DFT results

C2LaSc (space group P2_1/m, monoclinic)
functional: r²SCAN+rVV10
calculated band-gap energy: 0.0 eV